Simulation summary

elementary step AlH2(N(CH3)3)* → AlH2* + N(CH3)3* over the Al/Rh-terminated RhAl(110) slab by harmonic transition-state theory on rev-vdW-DF2 (remark: this method missed its lab check on barriers) -> log10 of the forward rate coefficient in s⁻¹ at 200 °C 5.7, log10 of the forward rate coefficient in s⁻¹ at 300 °C 7.1, log10 of the forward rate coefficient in s⁻¹ at 400 °C 8.1, log10 of the reverse rate constant in s⁻¹ at 300 °C, per site at unit coverages 8.5
low-density a-InGaZnO4 (ρ = 5.24 g/cm³), O atom (bonded to 1 Ga and 2 Zn at 1.81 to 1.98 Å), pristine structure from quench run 6 by r2SCAN meta-GGA (remark: such values missed their lab check; a learned potential made the glass) -> ¹⁷O quadrupole coupling C_Q (eQV_zz/h) 5.40 MHz, EFG asymmetry parameter η 0.39
an isolated pair of neutral P and Pd atoms, lowest electronic state found, spin-unrestricted by scalar-relativistic Hartree-Fock (remark: unlike r2SCAN's) -> number of unpaired electrons (nα − nβ) at r = 0.3 Å 1
a rearranged form of bare β-Ga2O3(010), after adsorbing 7.3 H per nm², 1.37 nm² cell by r²SCAN+rVV10 (remark: a rebuilt layer, which a real surface needn't reach; from a provisional projection) -> initial-state average ICOHP of the back bonds to O left unbroken, for surface Ga that gains 1 added H neighbours -5.19 eV, bond-averaged ICOHP for intact back bonds from surface Ga with 1 added H to neighboring O, after modification -4.98 eV
gaseous GeH3(OMe), name: methoxygermane by CCSD(T)//ωB97X-D3(BJ) (remark: not checked against measurements) -> ionization energy without geometry relaxation 10.29 eV, adiabatic ionization energy (AIE) 9.74 eV
amorphous In-Ga-Zn oxide (In:Ga:Zn = 2:1:2), O atom (bonded to 1 In and 3 Zn; 1.97 Å from the defect) at interstitial H (charge -1; as a hydroxyl; nearest metals Ga at 2.3 Å, In at 2.4 Å, Zn at 2.7 Å, In at 2.7 Å and Zn at 2.8 Å) by LAK on r²SCAN geometries (remark: such values missed their lab check; a learned potential made the glass; it may ionize in a larger cell; metals trap two of the electrons, and in HSE06 such forms are almost never as stable as charge +1) -> ¹⁷O quadrupole coupling C_Q (eQV_zz/h) 2.69 MHz
Hf6CoBi2 (P-62m), r2SCAN lattice parameters and atomic positions by r²SCAN + Boltzmann transport with a constant mean free path (remark: this method missed its lab check; so anisotropic that a polycrystal's value can lie far from the mean) -> 295 K ordinary Hall coeff. (low field, B along a, − for electrons, + for holes) -2.14 ×10⁻¹⁰ m³/C, low-field ordinary RH (295 K, H ∥ c) 37.1 ×10⁻¹⁰ m³/C, direction-averaged ordinary low-field Hall coefficient RH at 295 K (negative for electrons) 10.9 ×10⁻¹⁰ m³/C
AuAl2 (Fm-3m), Al randomly substituted for Au, 5.8 defects per 100 lattice sites, i.e. 17% of the Au sublattice, static lattice, directionally averaged by PBEsol + Kubo-Greenwood (remark: not checked against measurements; spin-orbit coupling, which is left out, would probably raise it) -> electrical resistivity in the T → 0 limit 14.6 μΩ-cm, residual resistivity per unit defect concentration 2.5 μΩ cm per % of sites
perovskite-structured LaLuO3, (001)-oriented film under -1% biaxial strain, space group P21/m, pseudocubic axes with a ≤ b, single domain, 0 K, constant strain by DFT-LDA (remark: not checked against measurements) -> orientationally averaged static dielectric constant 28.8, out-of-plane static dielectric constant 28.7, static dielectric constant ε0 in the a direction 24.5, static relative permittivity along the b axis 33.4, εc(0) 28.6
AlN(0001) with 75% of the surface Al atoms bearing NH2 and 25% bearing NH3, MoO2Br2 adsorbed, A = 1.00 nm² per cell by r²SCAN+rVV10 (remark: includes a surface proton's move; the polar slab has an unscreened field) -> supercell dipole moment change due to adsorption, positive when the positive end points to the vacuum -1.56 e Å, ΔZPE for adsorption 0.10 eV, ΔS_ads^harm at 250 °C, 1 bar -212 J/(mol K)
gas-phase dissociation B(allyl)Me2 → B(allyl)Me + CH3 by r²SCAN-D4//ωB97X-D3(BJ) (remark: not checked against measurements) -> D_0 3.24 eV
oxygen vacancy in amorphous In–Ga–O (In:Ga = 1:2), mean over samples, EF = E_CBM, vs. ½O2 by HISS (remark: a learned potential made the glass; not checked against measurements) -> lowest defect formation energy over all sites, charge state +2 3.16 eV, lowest defect formation energy over all sites, charge state 0 2.90 eV